Computed values

At the PBEsol+DMFT level, the (10-10) face of Sc6FeSe2 (No. 189) (12.7 Å thick film) shows a largest paramagnetic-state d-shell local moment at long times of 0.168 μ_B, a max. instantaneous d moment of 1.759 μ_B and a quasiparticle mass enhancement factor m*/m_b of 1.042.